First-principles data

[r²SCAN] O diffusion along the coincidence interface of Mo(110) with TiN(001), matched at 12:10 surface cells, rotated by 26.2°, TiN strained by -1.9% and -4.1% (remark: this method missed its lab check; an idealized interface): diffusion activation energy along [1̄11], including any defect formation = 1.27 eV, diffusion activation energy along [11̄2], including any defect formation = 1.27 eV